HSE06 with spin–orbit coupling gives holes in the valence band of tetragonal InBa$_2$O$_3$Br [P4/nmm] an absolute Seebeck coefficient S(T = 600 K) at doping level N = 1e+18 cm⁻³ of 604 μV/K, an absolute Seebeck coefficient S(T = 600 K) at doping level N = 1e+19 cm⁻³ of 406 μV/K, an absolute Seebeck coefficient S(T = 600 K) at doping level N = 1e+20 cm⁻³ of 209 μV/K and an absolute Seebeck coefficient S(T = 600 K) at doping level N = 1e+21 cm⁻³ of 46 μV/K.

r2SCAN with spin–orbit coupling predicts that negative charge carriers (e⁻) in trigonal SnHgSe [P3m1] (remark: The undoped crystal's own electrons and holes change the coefficient by 10 μV/K or more up to 10²⁰ per cm³ at 300 K, up to 10²¹ at 600 K and up to 10²¹ at 900 K, and the second set's often at heavier doping and lower temperature too. Those values hang on the overlap, and on giving electrons and holes the same relaxation time. r2SCAN can close a real gap. HSE06 gives these bands no gap) has an absolute Seebeck coefficient S(T = 600 K) at doping level N = 1e+18 cm⁻³ of -25 μV/K, an absolute Seebeck coefficient S(T = 600 K) at doping level N = 1e+19 cm⁻³ of -26 μV/K, an absolute Seebeck coefficient S(T = 600 K) at doping level N = 1e+20 cm⁻³ of -34 μV/K and an absolute Seebeck coefficient S(T = 600 K) at doping level N = 1e+21 cm⁻³ of -58 μV/K.

r2SCAN with spin–orbit coupling gives electrons in Cs2GeF6 [Fm-3m] an absolute Seebeck coefficient S(T = 600 K) at doping level N = 1e+18 cm⁻³ of -518 μV/K, an absolute Seebeck coefficient S(T = 600 K) at doping level N = 1e+19 cm⁻³ of -322 μV/K and an absolute Seebeck coefficient S(T = 600 K) at doping level N = 1e+20 cm⁻³ of -142 μV/K.

HSE06 with spin–orbit coupling gives holes in Na2MgSi5O12 [P2/c] (remark: The holes are so heavy that they may hop rather than move in bands, which the calculation assumes) an absolute Seebeck coefficient S(T = 600 K) at doping level N = 1e+18 cm⁻³ of 825 μV/K, an absolute Seebeck coefficient S(T = 600 K) at doping level N = 1e+19 cm⁻³ of 627 μV/K, an absolute Seebeck coefficient S(T = 600 K) at doping level N = 1e+20 cm⁻³ of 429 μV/K and an absolute Seebeck coefficient S(T = 600 K) at doping level N = 1e+21 cm⁻³ of 233 μV/K.

r2SCAN with spin–orbit coupling predicts that holes in the valence band of tetragonal SnHgCuAgTe$_4$ [I$\bar{4}$] (remark: The undoped crystal's own electrons and holes change the coefficient by 10 μV/K or more up to 10²⁰ per cm³ at 300 K, up to 10²⁰ at 600 K and up to 10²⁰ at 900 K, and the second set's often at heavier doping and lower temperature too. Those values, of which some even have their sign reversed, hang on the overlap, and on giving electrons and holes the same relaxation time. r2SCAN can close a real gap. HSE06 gives these bands a gap of 0.11 eV) has an absolute Seebeck coefficient S(T = 600 K) at doping level N = 1e+18 cm⁻³ of -26 μV/K, an absolute Seebeck coefficient S(T = 600 K) at doping level N = 1e+19 cm⁻³ of -20 μV/K, an absolute Seebeck coefficient S(T = 600 K) at doping level N = 1e+20 cm⁻³ of 36 μV/K and an absolute Seebeck coefficient S(T = 600 K) at doping level N = 1e+21 cm⁻³ of 66 μV/K.

r2SCAN with spin–orbit coupling gives holes in the valence band of monoclinic V$_3$AgO$_8$ [P2$_1$/m] (remark: The undoped crystal's own electrons and holes change the coefficient by 10 μV/K or more up to 10¹⁸ per cm³ at 600 K and up to 10²⁰ at 900 K, and the second set's often at heavier doping and lower temperature too. Those values, of which some even have their sign reversed, hang on the gap, and on giving electrons and holes the same relaxation time. r2SCAN usually makes a gap too narrow. HSE06 gives these bands a gap of 2.04 eV; The holes are so heavy that they may hop rather than move in bands, which the calculation assumes) an absolute Seebeck coefficient S(T = 600 K) at doping level N = 1e+18 cm⁻³ of 511 μV/K, an absolute Seebeck coefficient S(T = 600 K) at doping level N = 1e+19 cm⁻³ of 604 μV/K, an absolute Seebeck coefficient S(T = 600 K) at doping level N = 1e+20 cm⁻³ of 409 μV/K and an absolute Seebeck coefficient S(T = 600 K) at doping level N = 1e+21 cm⁻³ of 208 μV/K.

HSE06 with spin–orbit coupling gives negative charge carriers (e⁻) in monoclinic Ti$_2$La$_2$O$_5$Se$_2$ [C2/m] an absolute Seebeck coefficient S(T = 600 K) at doping level N = 1e+18 cm⁻³ of -621 μV/K, an absolute Seebeck coefficient S(T = 600 K) at doping level N = 1e+19 cm⁻³ of -423 μV/K, an absolute Seebeck coefficient S(T = 600 K) at doping level N = 1e+20 cm⁻³ of -231 μV/K and an absolute Seebeck coefficient S(T = 600 K) at doping level N = 1e+21 cm⁻³ of -87 μV/K.

HSE06 with spin–orbit coupling gives holes in the valence band of smithsonite (ZnCO$_3$) [R$\bar{3}$c] an absolute Seebeck coefficient S(T = 600 K) at doping level N = 1e+18 cm⁻³ of 806 μV/K, an absolute Seebeck coefficient S(T = 600 K) at doping level N = 1e+19 cm⁻³ of 607 μV/K, an absolute Seebeck coefficient S(T = 600 K) at doping level N = 1e+20 cm⁻³ of 410 μV/K and an absolute Seebeck coefficient S(T = 600 K) at doping level N = 1e+21 cm⁻³ of 215 μV/K.

r2SCAN with spin–orbit coupling predicts that holes in the valence band of tetragonal Zn$_2$GeSiN$_4$ [I$\bar{4}$2m] has an absolute Seebeck coefficient S(T = 600 K) at doping level N = 1e+18 cm⁻³ of 753 μV/K, an absolute Seebeck coefficient S(T = 600 K) at doping level N = 1e+19 cm⁻³ of 555 μV/K, an absolute Seebeck coefficient S(T = 600 K) at doping level N = 1e+20 cm⁻³ of 358 μV/K and an absolute Seebeck coefficient S(T = 600 K) at doping level N = 1e+21 cm⁻³ of 176 μV/K.

r2SCAN with spin–orbit coupling predicts that negative charge carriers (e⁻) in rhombohedral TaInMg$_2$O$_6$ [R3] has an absolute Seebeck coefficient S(T = 600 K) at doping level N = 1e+18 cm⁻³ of -707 μV/K, an absolute Seebeck coefficient S(T = 600 K) at doping level N = 1e+19 cm⁻³ of -508 μV/K, an absolute Seebeck coefficient S(T = 600 K) at doping level N = 1e+20 cm⁻³ of -312 μV/K and an absolute Seebeck coefficient S(T = 600 K) at doping level N = 1e+21 cm⁻³ of -134 μV/K.

r2SCAN with spin–orbit coupling predicts that holes in LaTaO4 [Cmc21] has an absolute Seebeck coefficient S(T = 600 K) at doping level N = 1e+18 cm⁻³ of 808 μV/K, an absolute Seebeck coefficient S(T = 600 K) at doping level N = 1e+19 cm⁻³ of 610 μV/K, an absolute Seebeck coefficient S(T = 600 K) at doping level N = 1e+20 cm⁻³ of 412 μV/K and an absolute Seebeck coefficient S(T = 600 K) at doping level N = 1e+21 cm⁻³ of 214 μV/K.

HSE06 with spin–orbit coupling gives negative charge carriers (e⁻) in hexagonal WS$_2$ [P$\bar{6}$m2] an absolute Seebeck coefficient S(T = 600 K) at doping level N = 1e+18 cm⁻³ of -692 μV/K, an absolute Seebeck coefficient S(T = 600 K) at doping level N = 1e+19 cm⁻³ of -494 μV/K, an absolute Seebeck coefficient S(T = 600 K) at doping level N = 1e+20 cm⁻³ of -301 μV/K and an absolute Seebeck coefficient S(T = 600 K) at doping level N = 1e+21 cm⁻³ of -128 μV/K.